Computed values

Pb2ZrSnO6 (I4/m, tetragonal) by GGA-PBE → E_f -1.9 eV atom⁻¹